Within LAK on r2SCAN geometries, an H atom (neighbours Zn at 1.63 Å (which has 2 O), Zn at 1.65 Å (4 O); nearest O at 2.68 and 2.74 Å) at an O vacancy holding two H (charge 0; as two H on metals; the missing O was bonded to 1 Ga and 2 Zn; nearest metals Zn at 1.5 Å, Zn at 2.7 Å, Zn at 2.8 Å, Zn at 3.5 Å and Ga at 3.5 Å) in InGaZnO4 with an amorphous structure (remark: such values missed their lab check, which had only other elements; a learned potential made the glass; the structure isn't a minimum in HSE06; includes a lasting rearrangement of the glass) is found to have an electric quadrupole coupling constant C_Q of the ²H nucleus of 0.105 MHz and an EFG tensor asymmetry of 0.02.
Within r²SCAN, an H atom (neighbours Zn at 1.62 Å (which has 3 O), Zn at 1.84 Å (4 O); nearest O at 2.38 and 2.72 Å) at an O vacancy holding two H (charge 0; as two H on metals; the missing O was bonded to 2 In, 1 Ga and 1 Zn; nearest metals In at 2.1 Å, In at 2.1 Å, Ga at 2.3 Å, Zn at 2.8 Å and Ga at 3.3 Å) in a-In–Ga–Zn–O with cation ratio In:Ga:Zn = 3:1:2 (remark: such values missed their lab check, which had only other elements; a learned potential made the glass; includes a lasting rearrangement of the glass) is found to have an electric quadrupole coupling constant C_Q of the ²H nucleus of 0.053 MHz and an EFG tensor asymmetry of 0.37.
Within r²SCAN, an H atom (neighbours In at 1.89 Å (which has 5 O), In at 2.04 Å (5 O), In at 2.22 Å (5 O); nearest O at 2.53 and 2.60 Å) at interstitial H (charge -1; as H on metal; nearest metals In at 1.9 Å, In at 2.0 Å, In at 2.2 Å, Zn at 2.9 Å and Ga at 3.2 Å) in amorphous In-Ga-Zn oxide (In:Ga:Zn = 2:2:1) (remark: such values missed their lab check, which had only other elements; a learned potential made the glass; usually not the lowest form at this charge) is found to have an electric quadrupole coupling constant C_Q of the ²H nucleus of 0.031 MHz and an EFG tensor asymmetry of 0.77.